First-principles data

Q: What does RPBE ΔSCF on r2SCAN+rVV10 geometries give for an N atom (in C6H18N3Si; bonded to 2 C and Si) of reacted SiH(NMe2)3 (split into C6H18N3Si (on Pt) and H (on Pt)) on bare Pt(111) surface (surface coverage 0.94 nm⁻²) (remark: its lab check passed, but had no case like this; other products may be lower; the hole is probably overscreened in this small cell)?
A: The N 1s BE (vs. EF, one-point calibration to experiment) is 398.44 eV.

Task: estimate the HSE06 ΔSCF on r2SCAN+rVV10 geometries result for an N atom (bonded to 2 C and Zr; one of 3 alike) of intact adsorbed Zr(NMe2)4 on Si(100)-(2×1), with one F on each dimer atom (coverage 0.85 per nm²) (remark: its lab check passed, but had no case like this; at best metastable, as a reacted form is lower).
Answer: EB(N 1s) (adsorbate-free surface E_vac = 0, calibrated to one experimental line) 403.63 eV

Task: estimate the RPBE ΔSCF on r2SCAN+rVV10 geometries result for an N atom (bonded to H, C and Si, and to Mo of the surface; one of 2 alike) of intact adsorbed SiH2(NHtBu)2 on bare Mo(110) surface (surface coverage 0.65 nm⁻²) (remark: its lab check passed, but had no case like this; at best metastable, as a reacted form is lower).
Answer: N 1s BE (vs. EF, one-point calibration to experiment) 398.78 eV

Q: What does HSE06 ΔSCF on r2SCAN+rVV10 geometries give for an N atom (in H5N2Si; bonded to H, N and Si) of the adsorbed product of the step O-SiH3* + N2H4 → O-SiH2(NHNH2)* + H2 (earlier: SiH3(NiPr2) binds at O-H and loses NiPr2 as HNiPr2) on hydroxylated α-cristobalite SiO2(101) (single silanols, 4.9 OH/nm²) (surface coverage 0.61 nm⁻²) (remark: its lab check passed, but had no case like this; the product may have lower forms)?
A: The EB(N 1s) (adsorbate-free surface E_vac = 0, calibrated to one experimental line) is 405.36 eV.

Q: What does PBEsol ΔSCF on r2SCAN+rVV10 geometries give for a surface N atom (bonded to 2 H and Ga, and to Ga of the adsorbate; donating 2 H bonds to N; level with the adsorbate-free surface's top heavy atom) beside the adsorbed product of the step N-GaMe2* + NH3 → N-GaMe(NH2)* + CH4 (earlier: GaMe3 binds at N-H and loses Me as CH4) on GaN(10-10), with one NH2 on each top Ga and one H on each top N (coverage 1.01 per nm²) (remark: its lab check passed, but had no case like this; the product may have lower forms)?
A: The EB(N 1s) (adsorbate-free surface E_vac = 0, calibrated to one experimental line) is 402.59 eV and the N 1s BE shift from the substrate signal is 1.36 eV.

Q: What does r2SCAN ΔSCF on r2SCAN+rVV10 geometries give for an N atom (bonded to 2 C and Hf; one of 2 alike) of intact adsorbed Hf(NMe2)4 on bare β-Si3N4(10-10) (coverage 0.76 per nm²) (remark: its lab check passed, but had no case like this; at best metastable, as a reacted form is lower; a bond of the surface opens)?
A: The EB(N 1s) (adsorbate-free surface E_vac = 0, calibrated to one experimental line) is 404.52 eV, the N 1s BE shift from the substrate signal is 1.01 eV, the initial-state contribution to the N 1s core-level shift relative to the substrate peak is 0.88 eV and the relaxation contribution to the N 1s chemical shift with respect to the substrate peak is 0.13 eV.

Task: estimate the PBEsol ΔSCF on r2SCAN+rVV10 geometries result for an N atom (bonded to 3 Si, and to Hf of the surface) of intact adsorbed trisilylamine on clean monoclinic HfO2(-111) surface (surface coverage 0.76 nm⁻²) (remark: its lab check passed, but had no case like this; at best metastable, as a reacted form is lower).
Answer: EB(N 1s) (adsorbate-free surface E_vac = 0, calibrated to one experimental line) 403.35 eV

Q: What does r2SCAN ΔSCF on r2SCAN+rVV10 geometries give for a surface N atom (bonded to H and 3 Ti, and to Mg of the adsorbate; 0.1 Å above the adsorbate-free surface's top heavy atom; one of 2 alike) beside the adsorbed product of the step N-H* + MgCp2 → N-Mg(C5H5)* + CpH on (111) surface of TiN with a full NH overlayer where the next nitrogen layer would lie (surface coverage 1.08 nm⁻²) (remark: its lab check passed, but had no case like this; an idealized termination; the product may have lower forms)?
A: The N 1s BE (vs. EF, one-point calibration to experiment) is 396.89 eV, the N 1s BE shift from the substrate signal is -0.33 eV, the initial-state contribution to the N 1s core-level shift relative to the substrate peak is -0.92 eV and the relaxation contribution to the N 1s chemical shift with respect to the substrate peak is 0.59 eV.

Task: estimate the PBEsol ΔSCF on HSE06 geometries result for an N atom (bonded to 4 Si at 1.80 to 1.92 Å; 4.2 Å from the defect's centre; 1.0 Å into the amorphous SiO2 from the interface at the Si face (0001) of 4H-SiC) at an O vacancy (charge +2; 3.9 Å into the amorphous SiO2 from the interface at the Si face (0001) of 4H-SiC) in a stack of nitrided SiO2/4H-SiC (polar faces) (remark: atoms' shifts narrowly missed their lab check; one small model of the interface; not converged with the cell's size).
Answer: N 1s core-electron binding energy (CEBE) from the 4H-SiC VBM, with one-line calibration to experiment 398.95 eV

Q: What does HSE06 ΔSCF on r2SCAN+rVV10 geometries give for an N atom (bonded to O of the surface) of reacted NF3 (split into NO (with O from the slab, with no bond to the surface) and 3 × F (on Cu)) on bare, unpassivated (111) Cu2O (surface coverage 0.81 nm⁻²) (remark: its lab check passed, but had no case like this; another termination may be more stable; the surface is metastable, as it has a lower form; includes a rearrangement of the slab; other products may be lower; less sure, as electrons probably drifted into a level that the hole pulls down; functionals disagree widely)?
A: The EB(N 1s) (adsorbate-free surface E_vac = 0, calibrated to one experimental line) is 408.35 eV.

Q: What does r2SCAN ΔSCF on r2SCAN+rVV10 geometries give for an N atom (in H3N2; bonded to H and N, and to 2 Cu of the surface) of the adsorbed product of the step N2H4 → NHNH2* + H* (N2H4 dissociates at a bond to H) on bare Cu(100) surface (surface coverage 0.99 nm⁻²) (remark: the product may have lower forms)?
A: The N 1s BE (vs. EF, one-point calibration to experiment) is 398.71 eV.

Task: estimate the PBEsol ΔSCF on r2SCAN+rVV10 geometries result for an N atom (in C16H41HfN4; bonded to H, 2 C and Hf; donating an H bond to O) of reacted Hf(NEt2)4 (turned into C16H41HfN4 (with H from the slab, on O)) on hydroxylated m-ZrO2(-111) slab with 4.5 bridge-bonded OH per nm² of surface (surface coverage 0.56 nm⁻²) (remark: its lab check passed, but had no case like this; other products may be lower).
Answer: EB(N 1s) (adsorbate-free surface E_vac = 0, calibrated to one experimental line) 404.07 eV

Q: What does PBEsol ΔSCF on r2SCAN+rVV10 geometries give for an N atom (bonded to O and Co, and to Ir of the surface) of intact adsorbed Co(CO)3(NO) on Ir(111), with a quarter layer of O in fcc hollows (2×2) (coverage 0.98 per nm²) (remark: its lab check passed, but had no case like this; partly dissociated, with a bond stretched by over 18%; at best metastable, as a reacted form is lower)?
A: The N 1s BE (vs. EF, one-point calibration to experiment) is 400.03 eV.

Task: estimate the RPBE ΔSCF on r2SCAN+rVV10 geometries result for an N atom (in C6H18N3Ti; bonded to 2 C and Ti, and to Pd of the surface; one of 2 alike) of the adsorbed product of the step Ti(NMe2)4 → Ti(NMe2)3* + NMe2* on bare Pd(111) surface (surface coverage 0.95 nm⁻²) (remark: its lab check passed, but had no case like this; the product may have lower forms).
Answer: N 1s BE (vs. EF, one-point calibration to experiment) 398.09 eV

Q: What does HSE06 ΔSCF on r2SCAN+rVV10 geometries give for an N atom (bonded to 2 C and Ta; accepting an H bond from O; one of 3 alike) of intact adsorbed Ta(NtBu)(NMe2)3 on (0001)-oriented α-Al2O3 with its surface hydroxylated to 15.3 bridging OH per nm² (surface coverage 0.73 nm⁻²) (remark: its lab check passed, but had no case like this)?
A: The EB(N 1s) (adsorbate-free surface E_vac = 0, calibrated to one experimental line) is 402.35 eV.

Q: What does r2SCAN ΔSCF give for an N atom (bonded to 4 Ti at 2.05 to 2.10 Å and 1 La at 2.52 Å; bonded to the added La; in the electrode's outer plane) at La on Ti's site (1.0 Å outside the electrode's outer plane) in a stack of TiN(001)/monoclinic HfO2(010)/TiN(001) capacitor (remark: atoms' shifts narrowly missed their lab check; one small model of the interface; the stack has a lower, rebuilt form; includes a wider rearrangement of the stack)?
A: The N 1s core-electron binding energy (CEBE) from the Fermi level, with one-line calibration to experiment is 396.38 eV and the N 1s BE shift vs. the mean BE inside the defect-free electrode is -0.65 eV.

Task: estimate the HSE06 ΔSCF on r2SCAN+rVV10 geometries result for an N atom (bonded to 2 H and N, and to Si of the surface) of intact adsorbed N2H4 on clean Si0.5Ge0.5(100)-p(2×2) with buckled dimers (surface coverage 0.82 nm⁻²) (remark: one random arrangement of the alloy).
Answer: EB(N 1s) (adsorbate-free surface E_vac = 0, calibrated to one experimental line) 407.00 eV

Q: What does r2SCAN ΔSCF on r2SCAN+rVV10 geometries give for a surface N atom (bonded to 3 Al, and to B of the adsorbate; 0.1 Å below the adsorbate-free surface's top heavy atom) beside intact adsorbed BF3 on bare, unpassivated (10-10) AlN (surface coverage 1.08 nm⁻²) (remark: its lab check passed, but had no case like this; at best metastable, as a reacted form is lower; a bond of the surface opens)?
A: The EB(N 1s) (adsorbate-free surface E_vac = 0, calibrated to one experimental line) is 401.92 eV, the N 1s BE shift from the substrate signal is 0.81 eV, the initial-state contribution to the N 1s core-level shift relative to the substrate peak is 0.42 eV and the relaxation contribution to the N 1s chemical shift with respect to the substrate peak is 0.39 eV.

Task: estimate the PBEsol ΔSCF on r2SCAN+rVV10 geometries result for an N atom (bonded to 3 Si, and to Ta of the surface) of intact adsorbed trisilylamine on clean, distorted cubic TaN(100) surface (surface coverage 0.65 nm⁻²) (remark: its lab check passed, but had no case like this; the thin slab distorts; the surface is metastable, as it has a lower form; the slab is probably too thin, so it may be 0.4 eV off; at best metastable, as a reacted form is lower; a bond of the surface opens).
Answer: N 1s BE (vs. EF, one-point calibration to experiment) 398.58 eV and N 1s BE shift from the substrate signal -0.06 eV

Q: What does PBEsol ΔSCF on r2SCAN+rVV10 geometries give for an N atom (in C4H10N; bonded to 2 C, and to 2 Zn of the surface) of the adsorbed product of the step SiH2(NEt2)2 → SiH2(NEt2)* + NEt2* on bare w-ZnO(10-10) (surface coverage 0.75 nm⁻²) (remark: its lab check passed, but had no case like this; the product may have lower forms)?
A: The EB(N 1s) (adsorbate-free surface E_vac = 0, calibrated to one experimental line) is 403.35 eV.

Task: estimate the r2SCAN ΔSCF on r2SCAN+rVV10 geometries result for an N atom (in CH3N; bonded to C, and to 3 W of the surface) of the adsorbed product of the step NMe2* → NMe* + CH3* (earlier: NMe2 is adsorbed alone) on bare W(110) surface (surface coverage 0.88 nm⁻²) (remark: its lab check passed, but had no case like this; the product may have lower forms).
Answer: N 1s BE (vs. EF, one-point calibration to experiment) 397.48 eV

Task: estimate the r2SCAN ΔSCF on r2SCAN+rVV10 geometries result for a surface N atom (bonded to 2 H and 2 Si; donating an H bond to Br, donating an H bond to N; 2.1 Å below the adsorbate-free surface's top heavy atom) beside reacted HBr (split into Br (with no bond to the surface) and H (on N)) on amorphous Si2N2O with 1.7 NH2, 3.4 OH and 3.4 NH per nm² (coverage 0.85 per nm²) (remark: its lab check passed, but had no case like this; one small patch, and a learned potential made the glass; the surface is metastable, as it has a lower form; other products may be lower).
Answer: EB(N 1s) (adsorbate-free surface E_vac = 0, calibrated to one experimental line) 404.19 eV, N 1s BE shift from the substrate signal 1.99 eV, initial-state contribution to the N 1s core-level shift relative to the substrate peak 1.63 eV and relaxation contribution to the N 1s chemical shift with respect to the substrate peak 0.36 eV

Task: estimate the RPBE ΔSCF on r2SCAN+rVV10 geometries result for an N atom (bonded to 2 C, and to 2 Ta of the surface) of intact adsorbed pyridine on bare Ta(110) surface (surface coverage 0.81 nm⁻²) (remark: its lab check passed, but had no case like this).
Answer: N 1s BE (vs. EF, one-point calibration to experiment) 398.65 eV

Task: estimate the r2SCAN ΔSCF result for an N atom (bonded to 6 Ti at 2.13 to 2.17 Å; 3.0 Å from the defect's centre; 3.5 Å into the electrode from the electrode's outer plane that the polarization points towards) at O on N's site (3.5 Å into the electrode from the electrode's outer plane that the polarization points towards) in a stack of orthorhombic-phase Hf0.5Zr0.5O2 with TiN(111) top and bottom electrodes (remark: atoms' shifts narrowly missed their lab check; one small model of the interface; the stack's own moments are left out).
Answer: N 1s core-electron binding energy (CEBE) from the Fermi level, with one-line calibration to experiment 397.12 eV and N 1s BE shift vs. the mean BE inside the defect-free electrode 0.06 eV